Calculations on lead zirconium oxide [Pbam, no. 55] with HSE06 yield a total (electronic + ionic) dielectric constant of 113.7. Experiment gives it a static permittivity of 200.